Relaxed structures from a DFT study of these cases:
- C on O's site with added H near the interface of amorphous Al2O3 on amorphous InGaZnO4
- C on O's site near the interface of amorphous Al2O3 on amorphous InGaZnO4

They can include metastable forms and reference structures, such as a clean host or a free molecule. Learned potentials proposed many of the starting structures, and made any amorphous part.

A periodic cell (Al52CGa20HIn20O157Zn20, charge +7), relaxed in HSE06:
271
Lattice="11 0 0 0 11 0 0 0 25.6374" pbc="T T T"
Ga 8.257 3.68 0.243
O 0.223 9.844 0.242
O 7.507 9.393 0.327
In 2.568 3.868 0.407
O 5.492 7.097 0.409
Zn 6.86 0.18 0.659
Zn 3.519 0.472 0.66
Ga 5.634 5.261 0.989
In 10.865 6.053 1.005
In 9.374 9.023 1.049
O 5.861 3.239 1.13
O 8.909 5.249 1.06
In 3.489 7.43 1.146
O 1.329 7.621 1.195
O 3.783 5.283 1.42
O 9.076 2.632 1.573
Zn 10.967 2.807 1.552
O 0.405 0.895 1.722
O 3.047 2.141 1.688
O 3.27 9.823 1.714
Zn 1.401 9.607 1.807
O 0.947 4.406 2.063
O 5.754 0.258 2.391
Ga 5.646 2.092 2.474
O 9.65 7.423 2.52
O 8.741 10.532 2.477
O 6.363 5.654 2.792
Zn 8.365 5.844 2.842
Ga 10.307 0.277 3.03
O 4.235 7.687 3.155
Zn 8.739 2.886 3.407
O 0.31 9.64 3.449
Ga 2.776 2.013 3.475
In 4.201 9.899 3.545
Ga 1.657 4.86 3.642
O 7.032 2.148 3.736
O 4.525 2.746 3.821
Zn 4.987 4.715 3.826
Ga 10.725 7.848 3.938
O 1.067 6.55 4.042
In 7.33 10.908 4.068
In 5.975 7.381 4.332
O 2.819 0.434 4.424
O 10.044 1.494 4.388
O 9.347 4.466 4.381
O 1.596 3.127 4.483
Zn 2.899 7.139 4.463
O 3.247 5.17 4.636
O 5.93 9.445 4.567
O 7.876 6.973 4.986
Zn 1.375 9.97 5.015
O 2.961 8.904 5.237
Ga 5.856 2.48 5.311
Zn 10.738 3.374 5.348
O 6.188 4.316 5.487
O 8.698 10.105 5.509
O 10.698 8.132 5.74
O 6.74 0.991 5.889
In 8.188 5.13 5.954
O 4.991 6.883 6.206
In 2.735 3.856 6.3
In 9.764 0.639 6.36
Zn 2.881 0.754 6.443
O 4.272 2.3 6.358
In 8.68 8.304 6.535
O 0.847 4.664 6.749
O 0.779 10.811 6.659
Zn 0.362 6.569 6.787
O 9.859 2.668 6.982
In 3.875 8.391 7.035
Zn 5.588 5.305 7.226
O 9.387 6.415 7.317
O 4.251 10.546 7.458
In 6.492 10.851 7.529
O 2.192 2.217 7.734
O 1.753 7.831 7.712
O 7.391 4.561 7.859
O 7.042 8.855 7.867
Ga 0.838 9.45 7.901
O 4.048 4.286 8.036
O 8.486 0.542 8.095
Ga 4.252 2.344 8.25
In 8.13 2.65 8.441
In 0.398 3.32 8.482
O 6.057 1.863 8.603
O 10.134 9.256 8.628
Zn 8.738 5.594 8.945
O 4.149 8.39 9.136
O 1.989 10.045 9.323
Ga 3.923 10.296 9.32
O 5.456 6.087 9.37
O 9.573 3.95 9.532
Ga 3.555 5.087 9.627
O 10.906 1.548 9.651
H 6.052 5.415 9.716
Zn 2.169 7.932 9.746
In 6.272 8.116 9.673
Zn 1.666 0.931 9.841
O 3.742 1.258 9.768
O 1.811 4.385 9.769
In 9.493 0.093 9.895
Ga 9.875 8.111 10.083
O 5.705 10.278 10.111
O 8.278 7.104 10.173
O 0.389 7.167 10.365
Zn 6.281 1.174 10.459
O 8.133 1.637 10.511
O 4.584 3.778 10.786
O 3.041 6.418 10.857
O 9.692 9.531 11.283
In 0.981 5.47 11.358
In 9.376 2.954 11.509
Ga 3.684 2.058 11.568
O 2.026 1.457 11.704
O 5.907 7.989 11.939
O 3.38 9.231 11.858
C 4.657 4.326 11.988
Zn 7.942 6.352 12.039
Ga 4.143 7.431 11.993
Zn 5.134 10.118 12.051
O 5.227 1.268 12.201
O 10.92 4.003 12.252
O 8.069 4.498 12.317
O 5.277 5.343 12.259
O 10.085 1.32 12.835
O 3.906 3.687 12.838
Ga 0.912 1.255 13.13
Ga 9.866 9.021 13.063
O 8.352 7.854 13.189
O 0.601 8.219 13.305
Ga 2.271 9.182 13.354
O 1.209 5.524 13.616
O 3.357 7.183 13.585
O 6.336 10.302 13.591
Ga 6.712 8.493 13.777
Ga 6.14 1.168 13.867
O 7.566 2.304 13.943
Zn 3.197 5.2 13.913
Al 7.998 4.05 14.017
O 1.489 10.749 13.975
Al 0.231 4.053 14.053
O 1.226 2.636 14.246
Al 0.747 6.966 14.589
O 9.562 9.994 14.551
O 9.594 3.927 14.727
In 9.28 1.109 14.816
O 7.405 5.514 14.889
O 3.099 9.204 15.055
O 5.797 7.695 15.221
O 10.193 7.194 15.355
O 5.289 1.435 15.489
O 4.13 5.76 15.535
Al 3.646 7.548 15.481
Al 5.848 5.757 15.828
O 1.962 6.797 15.803
Al 1.984 10.414 15.769
O 3.056 3.532 15.858
Al 8.642 6.49 15.946
Al 9.886 8.944 15.961
Al 1.422 2.538 16.077
O 0.682 4.322 16.071
O 7.858 0.355 16.237
O 2.267 1.029 16.312
O 10.575 1.939 16.299
O 8.252 8.245 16.307
Al 2.37 5.117 16.353
O 0.485 9.586 16.405
Al 4.546 2.824 16.457
Al 6.115 0.347 16.637
Al 9.92 3.655 16.638
O 5.828 4.074 16.594
Al 6.583 8.27 16.94
O 5.504 9.753 16.871
O 8.224 2.893 17.041
O 8.982 5.194 17.076
O 6.716 6.388 17.287
O 3.951 7.645 17.378
Al 7.354 4.345 17.507
O 2.718 10.126 17.626
Al 8.129 1.32 17.738
O 4.222 1.966 17.944
Al 4.175 9.278 17.95
O 1.522 2.604 18.073
O 2.534 5.234 18.061
Al 2.605 1.039 18.192
Al 0.985 9.532 18.157
O 6.484 0.946 18.269
O 10.31 3.502 18.492
Al 2.827 6.885 18.582
O 10.238 9.07 18.642
O 1.424 7.91 18.672
O 6.737 8.441 18.711
O 0.906 0.218 18.829
O 9.384 0.824 18.8
Al 10.934 1.812 18.752
Al 1.148 4.293 18.788
O 0.107 5.718 18.945
Al 7.213 6.734 19.135
O 7.494 4.684 19.232
Al 9.447 5.027 19.26
O 8.938 6.8 19.328
Al 10.69 7.407 19.339
Al 5.112 1.498 19.473
O 4.535 9.345 19.667
Al 9.454 10.262 19.674
O 3.393 0.776 19.895
Al 6.302 9.661 20.001
O 3.537 6.682 20.182
O 1.871 4.191 20.442
O 6.025 6.303 20.373
O 0.449 1.898 20.489
O 5.97 2.79 20.451
O 7.972 10.002 20.471
Al 0.908 0.169 20.747
O 5.818 0.334 20.704
Al 6.182 4.553 20.769
O 1.911 9.684 20.789
O 9.746 4.673 20.969
Al 3.61 10.249 20.958
O 0.049 7.423 21.072
O 10.353 10.418 21.134
Al 2.927 5.392 21.196
Al 4.936 7.424 21.267
Al 1.284 2.946 21.552
O 6.215 8.707 21.571
Al 6.654 1.623 21.739
O 4.385 4.499 21.701
Al 1.596 8.127 21.799
Al 0.024 5.737 21.863
O 3.537 8.432 22.049
O 8.27 2.32 22.232
O 1.8 6.266 22.229
Al 7.65 9.59 22.167
O 7.168 4.796 22.297
Al 8.857 4.157 22.416
O 0.998 0.411 22.547
O 2.66 2.398 22.552
O 0.398 3.944 22.648
O 3.907 10.948 22.677
Al 4.155 3.232 22.884
Al 10.594 10.202 22.899
O 7.071 0.087 23.015
O 9.072 9.032 23.039
O 5.583 2.202 23.107
O 9.733 5.87 23.133
O 5.068 6.7 23.074
Al 2.477 0.775 23.296
O 0.754 8.828 23.307
Al 6.507 5.792 23.602
Al 4.083 8.079 23.679
Al 5.379 10.944 23.686
Al 8.651 1.627 23.833
Al 9.23 7.404 23.764
O 9.986 0.489 24.198
O 9.299 3.468 24.22
O 7.51 7.161 24.178
Al 0.074 3.852 24.322
O 5.333 9.223 24.277
O 4.082 3.457 24.649
O 2.804 8.008 24.845
O 2.142 0.422 24.954
Al 5.717 2.629 24.987
O 6.581 4.625 24.998
Al 1.007 8.347 25.02
O 7.474 1.937 25.164
O 0.988 5.077 25.169
O 10.225 7.608 25.236
Al 6.496 8.23 25.173
O 5.181 0.809 25.263
O 0.638 2.511 25.322
Al 0.431 0.674 25.46

A periodic cell (Al52CGa20HIn20O157Zn20, charge +7), relaxed in HSE06:
271
Lattice="11 0 0 0 11 0 0 0 25.6374" pbc="T T T"
Ga 8.252 3.699 0.225
O 0.219 9.848 0.234
O 7.496 9.401 0.317
In 2.564 3.873 0.417
O 5.479 7.101 0.388
Zn 6.853 0.19 0.66
Zn 3.504 0.49 0.666
Ga 5.626 5.266 0.977
In 10.863 6.061 1.018
In 9.367 9.033 1.029
O 5.842 3.244 1.123
O 8.903 5.262 1.063
In 3.482 7.431 1.141
O 1.327 7.628 1.189
O 3.778 5.288 1.422
O 9.077 2.636 1.537
Zn 10.969 2.812 1.546
O 0.393 0.897 1.711
O 3.025 2.152 1.711
O 3.258 9.845 1.721
Zn 1.392 9.605 1.804
O 0.944 4.406 2.088
O 5.746 0.277 2.392
Ga 5.633 2.11 2.479
O 9.659 7.449 2.506
O 8.726 10.535 2.462
O 6.348 5.668 2.764
Zn 8.339 5.909 2.82
Ga 10.296 0.266 3.011
O 4.225 7.693 3.141
Zn 8.711 2.92 3.352
Ga 2.774 2.044 3.505
O 0.316 9.653 3.461
In 4.203 9.909 3.54
O 7.027 2.174 3.728
Ga 1.624 4.87 3.679
O 4.518 2.767 3.83
Zn 4.952 4.748 3.814
Ga 10.717 7.867 3.944
O 1.056 6.571 4.04
In 7.318 10.936 4.061
O 9.404 4.441 4.349
In 5.975 7.382 4.305
O 10.024 1.463 4.377
O 2.84 0.469 4.459
O 1.594 3.146 4.543
Zn 2.888 7.157 4.458
O 5.936 9.446 4.549
O 3.22 5.189 4.664
O 7.897 6.953 4.907
Zn 1.405 10.023 5.008
O 2.972 8.927 5.22
Ga 5.845 2.537 5.316
Zn 10.721 3.231 5.255
O 6.174 4.372 5.429
O 8.666 10.108 5.498
O 10.663 8.123 5.746
O 6.691 1.018 5.871
In 8.231 5.11 5.896
O 5 6.893 6.17
In 9.771 0.594 6.368
O 4.269 2.405 6.407
In 2.746 3.939 6.394
Zn 2.94 0.803 6.468
In 8.649 8.286 6.499
O 0.782 10.82 6.66
Zn 0.319 6.59 6.833
O 9.885 2.638 6.935
O 0.898 4.72 6.916
In 3.908 8.407 7.007
Zn 5.671 5.352 7.227
O 9.329 6.413 7.327
O 4.271 10.554 7.463
In 6.494 10.864 7.505
O 7.43 4.447 7.715
O 1.767 7.852 7.679
O 2.225 2.196 7.832
O 7.05 8.879 7.819
Ga 0.875 9.473 7.915
O 8.49 0.529 8.095
O 4.074 4.335 8.18
Ga 4.259 2.401 8.318
In 8.108 2.61 8.438
In 0.278 3.319 8.453
O 6.054 1.845 8.616
O 10.184 9.265 8.659
Zn 8.53 5.586 8.939
O 4.155 8.369 9.115
O 5.863 6.147 9.223
O 2.027 10.08 9.311
Ga 3.945 10.275 9.33
O 9.461 3.937 9.525
O 10.897 1.536 9.619
In 6.343 8.117 9.639
Zn 1.707 0.994 9.673
Ga 4.343 5.324 9.71
Zn 2.261 7.84 9.661
O 3.803 1.242 9.82
In 9.508 0.076 9.915
O 1.594 4.028 10.069
Ga 9.967 8.096 10.095
O 5.73 10.23 10.117
O 8.375 7.126 10.197
O 0.511 7.157 10.35
Zn 6.282 1.137 10.465
O 8.131 1.588 10.54
H 1.525 3.262 10.671
O 3.189 6.31 10.797
O 4.75 3.78 10.867
O 9.758 9.513 11.301
In 1.012 5.519 11.443
In 9.318 2.987 11.51
O 1.952 1.659 11.611
Ga 3.702 1.994 11.604
O 3.408 9.2 11.849
Zn 7.914 6.351 12.003
Ga 4.162 7.41 12.022
O 5.932 7.95 11.978
C 4.704 4.273 12.079
Zn 5.185 10.06 12.06
O 5.227 1.196 12.228
O 10.826 4.091 12.286
O 8.005 4.496 12.336
O 5.233 5.325 12.428
O 10.076 1.34 12.821
O 3.929 3.586 12.867
Ga 0.903 1.274 13.078
Ga 9.863 9.004 13.076
O 8.37 7.824 13.209
O 0.608 8.203 13.307
Ga 2.277 9.166 13.329
O 1.237 5.509 13.642
O 3.319 7.159 13.581
O 6.369 10.272 13.615
Ga 6.735 8.461 13.8
Ga 6.155 1.134 13.883
Zn 3.228 5.14 13.938
O 1.541 10.777 13.905
O 7.562 2.295 13.953
Al 7.976 4.05 14.033
Al 0.201 4.059 14.067
O 1.198 2.638 14.229
Al 0.761 6.968 14.604
O 9.574 9.993 14.558
In 9.284 1.108 14.809
O 9.57 3.932 14.753
O 7.4 5.516 14.911
O 3.096 9.2 15.035
O 5.785 7.682 15.233
O 10.206 7.195 15.37
O 5.285 1.425 15.491
O 4.123 5.762 15.548
Al 3.64 7.546 15.483
Al 1.995 10.426 15.735
O 3.051 3.537 15.836
Al 5.841 5.762 15.84
O 1.961 6.805 15.826
Al 8.652 6.485 15.939
Al 9.887 8.947 15.978
Al 1.41 2.54 16.063
O 0.674 4.324 16.065
O 7.858 0.36 16.238
O 2.265 1.037 16.29
O 10.568 1.942 16.301
O 8.245 8.237 16.296
Al 4.541 2.822 16.447
Al 2.364 5.119 16.356
O 0.5 9.597 16.377
Al 6.116 0.342 16.641
Al 9.906 3.656 16.646
O 5.821 4.072 16.593
Al 6.579 8.262 16.945
O 5.505 9.749 16.869
O 8.213 2.901 17.056
O 8.978 5.202 17.091
O 6.699 6.383 17.308
O 3.948 7.65 17.378
Al 7.343 4.357 17.514
O 2.724 10.138 17.608
Al 8.123 1.325 17.739
O 4.218 1.97 17.936
Al 4.173 9.282 17.948
O 1.521 2.607 18.06
O 2.533 5.232 18.062
Al 0.991 9.541 18.13
Al 2.604 1.042 18.179
O 6.479 0.941 18.273
O 10.312 3.505 18.492
Al 2.821 6.889 18.578
O 10.229 9.074 18.599
Al 10.933 1.813 18.741
O 1.421 7.922 18.661
O 6.742 8.448 18.713
O 0.906 0.219 18.815
O 9.384 0.825 18.793
Al 1.142 4.295 18.785
O 0.105 5.725 18.93
Al 7.212 6.74 19.142
O 7.491 4.69 19.24
Al 9.444 5.036 19.253
O 8.938 6.809 19.332
Al 10.691 7.413 19.325
Al 5.105 1.503 19.47
O 4.534 9.35 19.662
Al 9.453 10.259 19.658
O 3.389 0.783 19.886
Al 6.301 9.67 19.996
O 3.528 6.689 20.179
O 5.964 2.794 20.447
O 1.862 4.197 20.44
O 6.018 6.308 20.374
O 0.451 1.898 20.478
O 7.971 10.017 20.467
Al 0.911 0.17 20.735
O 5.806 0.338 20.705
Al 6.178 4.558 20.767
O 1.918 9.691 20.784
O 9.749 4.678 20.961
Al 3.615 10.261 20.953
O 0.056 7.429 21.057
O 10.36 10.405 21.114
Al 2.922 5.396 21.193
Al 4.932 7.431 21.264
Al 1.276 2.948 21.548
O 6.216 8.712 21.565
Al 6.647 1.629 21.738
O 4.379 4.503 21.699
Al 1.599 8.134 21.792
Al 0.023 5.745 21.855
O 3.536 8.436 22.048
O 8.264 2.325 22.226
O 1.797 6.271 22.229
Al 7.647 9.599 22.162
O 7.167 4.801 22.292
Al 8.857 4.162 22.407
O 0.991 0.416 22.537
O 2.653 2.402 22.547
O 0.395 3.95 22.646
O 3.901 10.955 22.673
Al 4.146 3.238 22.884
Al 10.592 10.205 22.886
O 7.065 0.095 23.011
O 9.07 9.04 23.03
O 5.573 2.207 23.104
O 9.73 5.879 23.121
O 5.067 6.705 23.069
Al 2.469 0.779 23.291
O 0.752 8.833 23.298
Al 6.506 5.799 23.597
Al 4.079 8.081 23.677
Al 5.371 10.95 23.685
Al 8.643 1.632 23.828
Al 9.229 7.411 23.756
O 9.98 0.494 24.189
O 9.295 3.477 24.212
O 7.509 7.169 24.171
Al 0.072 3.858 24.321
O 5.327 9.23 24.268
O 4.073 3.463 24.649
O 2.798 8.013 24.841
O 2.137 0.429 24.95
Al 5.707 2.629 24.985
O 6.582 4.632 24.994
Al 1.002 8.35 25.012
O 7.464 1.944 25.155
O 0.981 5.079 25.182
O 10.223 7.611 25.228
Al 6.489 8.237 25.162
O 5.169 0.814 25.263
O 0.636 2.515 25.317
Al 0.424 0.678 25.453

A periodic cell (Al52CGa20HIn20O157Zn20, charge +6, net moment 1 μB), relaxed in HSE06:
271
Lattice="11 0 0 0 11 0 0 0 25.6374" pbc="T T T"
O 0.23 9.856 0.236
Ga 8.248 3.709 0.26
O 7.51 9.408 0.316
In 2.558 3.873 0.418
O 5.5 7.101 0.404
Zn 6.866 0.197 0.68
Zn 3.524 0.501 0.682
Ga 5.628 5.265 1.01
In 10.86 6.072 1.034
O 5.854 3.242 1.147
O 8.896 5.275 1.09
In 3.489 7.435 1.134
In 9.375 9.04 1.051
O 1.333 7.638 1.183
O 3.772 5.298 1.384
O 9.068 2.65 1.573
Zn 10.959 2.815 1.564
O 0.395 0.905 1.719
O 3.047 2.159 1.718
O 3.26 9.857 1.728
Zn 1.396 9.611 1.815
O 0.94 4.411 2.068
O 5.755 0.286 2.386
Ga 5.664 2.116 2.519
O 9.666 7.458 2.519
O 8.741 10.556 2.458
O 6.349 5.644 2.799
Zn 8.376 5.863 2.899
Ga 10.306 0.282 3.039
O 4.233 7.696 3.124
Zn 8.738 2.889 3.414
Ga 2.792 2.027 3.51
O 0.328 9.669 3.473
In 4.2 9.901 3.555
Ga 1.634 4.854 3.662
O 7.043 2.148 3.778
O 4.536 2.738 3.881
Zn 4.998 4.717 3.894
O 1.047 6.56 4.002
Ga 10.725 7.882 3.957
In 7.327 10.92 4.074
In 5.982 7.38 4.301
O 10.045 1.505 4.388
O 9.337 4.471 4.378
Zn 2.879 7.144 4.41
O 2.87 0.464 4.487
O 1.599 3.123 4.49
O 5.95 9.433 4.51
O 3.232 5.185 4.618
O 7.897 6.951 4.927
Zn 1.429 10.066 5.021
O 2.946 8.892 5.203
Ga 5.839 2.476 5.392
Zn 10.721 3.377 5.365
O 6.195 4.314 5.498
O 8.719 10.092 5.457
O 10.668 8.107 5.758
O 6.676 0.938 5.897
In 8.17 5.121 5.961
O 5.048 6.911 6.173
In 2.717 3.886 6.332
In 9.75 0.62 6.357
Zn 3.003 0.807 6.543
O 4.307 2.371 6.516
In 8.658 8.3 6.522
O 0.772 4.631 6.681
O 0.741 10.802 6.668
Zn 0.323 6.528 6.782
O 9.823 2.643 6.989
In 3.836 8.326 7.013
Zn 5.581 5.355 7.272
O 9.345 6.398 7.322
O 4.234 10.44 7.426
In 6.441 10.835 7.578
O 1.723 7.781 7.672
O 2.201 2.262 7.807
O 7.041 8.831 7.838
O 7.367 4.535 7.858
O 3.91 4.586 7.9
Ga 0.802 9.405 7.867
O 8.467 0.515 8.08
Ga 4.24 2.48 8.476
In 8.093 2.622 8.453
In 0.358 3.28 8.477
O 6.058 1.817 8.624
O 10.091 9.217 8.601
Zn 8.703 5.563 8.95
O 4.122 8.314 9.138
O 1.921 9.948 9.307
Ga 3.894 10.199 9.304
O 5.531 6.077 9.446
O 9.527 3.909 9.537
Ga 3.44 4.997 9.64
O 3.707 1.014 9.736
O 10.913 1.511 9.684
O 1.618 4.508 9.668
Zn 2.133 7.861 9.701
In 6.289 8.081 9.652
H 6.094 5.394 9.82
In 9.485 0.062 9.864
Zn 1.671 0.853 9.873
Ga 9.85 8.102 10.074
O 5.756 10.206 10.061
O 4.276 3.432 10.201
O 8.281 7.075 10.189
O 0.368 7.192 10.401
Zn 6.291 1.127 10.461
O 8.144 1.585 10.532
O 3.024 6.356 10.889
In 0.909 5.468 11.347
O 9.665 9.52 11.276
Ga 3.733 2.134 11.416
In 9.411 2.903 11.497
O 2.065 1.558 11.691
O 3.361 9.26 11.824
Ga 4.108 7.47 11.926
O 5.873 8.019 11.945
Zn 7.954 6.326 12.049
Zn 5.125 10.141 12.006
O 5.214 1.261 12.168
O 10.955 3.951 12.263
O 8.166 4.48 12.328
O 5.521 5.419 12.449
C 5.167 4.268 12.492
O 4.045 3.784 12.841
O 10.129 1.311 12.854
Ga 9.847 9.02 13.05
Ga 0.97 1.288 13.109
O 8.334 7.845 13.193
O 0.592 8.242 13.321
Ga 2.276 9.192 13.341
O 1.167 5.546 13.614
O 3.347 7.245 13.55
O 6.318 10.306 13.58
Ga 6.673 8.489 13.732
Ga 6.13 1.175 13.828
Zn 3.143 5.293 13.786
O 7.58 2.287 13.949
Al 8.026 4.029 14.015
O 1.512 10.768 13.963
Al 0.239 4.046 14.06
O 1.243 2.643 14.269
O 9.555 9.988 14.544
Al 0.739 6.987 14.596
O 9.61 3.912 14.749
In 9.306 1.103 14.812
O 7.416 5.49 14.897
O 3.101 9.213 15.056
O 5.79 7.687 15.212
O 10.19 7.195 15.367
O 5.31 1.434 15.479
O 4.123 5.747 15.457
Al 3.658 7.554 15.455
Al 5.84 5.749 15.807
O 1.976 6.8 15.786
Al 1.982 10.42 15.754
O 3.068 3.512 15.886
Al 8.638 6.488 15.948
Al 9.877 8.947 15.954
Al 1.438 2.542 16.091
O 0.697 4.325 16.083
O 7.888 0.349 16.245
O 2.267 1.023 16.324
O 10.584 1.935 16.326
Al 2.404 5.112 16.32
O 8.252 8.241 16.317
O 0.481 9.591 16.399
Al 4.557 2.808 16.455
Al 6.141 0.341 16.618
Al 9.929 3.656 16.642
O 5.82 4.077 16.597
Al 6.578 8.261 16.928
O 5.512 9.753 16.861
O 8.225 2.899 17.048
O 8.989 5.198 17.085
O 6.713 6.38 17.275
O 3.963 7.639 17.361
Al 7.352 4.354 17.499
O 2.721 10.121 17.63
Al 8.141 1.323 17.737
O 4.232 1.954 17.945
Al 4.182 9.276 17.938
O 2.543 5.24 18.038
O 1.534 2.604 18.085
Al 0.989 9.536 18.149
Al 2.612 1.034 18.195
O 6.493 0.941 18.259
O 10.319 3.508 18.495
Al 2.831 6.887 18.566
O 10.245 9.076 18.647
Al 10.942 1.816 18.746
O 1.427 7.913 18.663
O 6.73 8.433 18.703
O 0.91 0.218 18.832
O 9.388 0.832 18.812
Al 1.158 4.302 18.768
O 0.114 5.724 18.945
Al 7.214 6.729 19.129
O 7.493 4.689 19.228
Al 9.452 5.031 19.252
O 8.94 6.803 19.325
Al 10.693 7.412 19.334
Al 5.124 1.493 19.468
O 4.536 9.347 19.658
Al 9.46 10.268 19.677
O 3.398 0.777 19.9
Al 6.305 9.658 19.992
O 3.539 6.684 20.17
O 1.87 4.2 20.433
O 6.025 6.301 20.37
O 0.452 1.9 20.491
O 5.978 2.788 20.452
O 7.976 9.992 20.466
O 5.826 0.332 20.697
Al 0.911 0.173 20.75
Al 6.184 4.553 20.769
O 1.912 9.687 20.791
O 9.744 4.68 20.966
Al 3.614 10.25 20.956
O 0.05 7.429 21.068
O 10.354 10.427 21.14
Al 2.929 5.396 21.187
Al 4.938 7.424 21.261
Al 1.284 2.956 21.547
O 6.216 8.704 21.564
Al 6.657 1.621 21.748
O 4.383 4.5 21.698
Al 1.595 8.133 21.799
Al 0.024 5.744 21.857
O 3.541 8.434 22.043
O 8.272 2.329 22.242
O 1.802 6.271 22.221
Al 7.647 9.593 22.164
O 7.166 4.803 22.3
Al 8.857 4.169 22.417
O 2.659 2.405 22.547
O 1.004 0.41 22.551
O 0.4 3.954 22.649
O 3.909 10.952 22.677
Al 4.155 3.238 22.889
Al 10.595 10.212 22.905
O 7.059 0.088 23.003
O 9.07 9.042 23.04
O 5.583 2.211 23.108
O 9.732 5.882 23.126
O 5.068 6.7 23.07
Al 2.482 0.784 23.3
O 0.751 8.83 23.306
Al 6.505 5.796 23.612
Al 4.088 8.082 23.674
Al 5.377 10.946 23.694
Al 9.232 7.414 23.767
Al 8.665 1.659 23.85
O 9.99 0.507 24.201
O 9.298 3.49 24.228
O 7.511 7.167 24.175
Al 0.075 3.873 24.328
O 5.336 9.224 24.272
O 4.076 3.454 24.654
O 2.806 8.02 24.835
O 2.151 0.448 24.961
Al 5.714 2.631 25
O 6.58 4.629 25.008
Al 1.006 8.353 25.023
O 7.474 1.95 25.168
O 0.977 5.1 25.179
O 10.223 7.618 25.238
Al 6.501 8.238 25.175
O 5.181 0.814 25.264
O 0.639 2.529 25.326
Al 0.438 0.688 25.469
